Calculated properties

Re₂W₂SeTe₇ in #156
functional: r2SCAN+rVV10
formation energy: 0.02 eV per atom

δ-WN in P-6m2
functional: PW91
formation energy: -0.13 eV per atom
experiment: formation enthalpy -24.5 kJ/mol (δ, WC-type, 298 K)